{"compound": "ZB InAs", "method": "HSE03", "remark": "doubtful: the result may owe much to the strain of another method's geometry", "calculated energy separation between the highest filled and lowest empty states [eV]": 0.079}